Simulation summary

PBEsol gives Mg2FePN4 in Fmm2 a volume of 11 Å³/atom.
PBEsol+D3 gives ordered SrSi₀.₅Ge₀.₅H₆ in R3̄m, #166 (+2.4% (0001) biaxial strain) a calculated smallest direct gap of 1.946 eV.